DFT results

Ta (110) on top of TiO2-terminated BaTiO3 (001) by r²SCAN+rVV10 (remark: this method failed a lab check: a work of adhesion's change between two substrates) → W_sep 3.36 J/m2, effective work of adhesion min(W_sep, 2γ_metal) 3.36 J/m2, angle of contact 79.9 deg